DFT results

amorphous InGaZnO$_{4}$, O atom (neighbours Ga at 1.81 Å (which has 4 O), In at 2.07 Å (5 O), In at 2.11 Å (5 O); 3.23 Å from the defect) at an O vacancy (charge +1; the missing O was bonded to 2 In and 1 Ga; nearest metals In at 1.9 Å, In at 2.0 Å, Ga at 2.6 Å, Ga at 2.7 Å and In at 3.5 Å) / HSE06 on r2SCAN geometries (remark: not checked against measurements; a learned potential made the glass) / ¹⁷O isotropic hyperfine coupling constant: -33.6 MHz / ¹⁷O HFC tensor principal value of least magnitude: -22.8 MHz / intermediate-magnitude principal value of the ¹⁷O hyperfine tensor: -22.9 MHz / ¹⁷O hyperfine coupling A$_{zz}$ (largest-magnitude principal value): -55.1 MHz